gaseous MoF5(SH) was studied in PBE0-D3(BJ), where its shortest Mo-F distance (centre to ligand) equals 1.827 Å, its longest Mo-F distance (centre to ligand) equals 1.843 Å, its Mo-S distance (centre to ligand) equals 2.337 Å, its intrinsic atomic orbital charge on the central Mo equals 2.10 e and its Bader charge on the central Mo equals 3.01 e.